At the HSE06 level, BaSrTa₂N₂O₄ (space group Cm) (remark: doubtful: the cell and its end members may not have kept one structure) shows an enthalpy of mixing ΔH_mix from the Ima2 end members SrTaNO₂ and BaTaNO₂ of 7.444 meV per atom.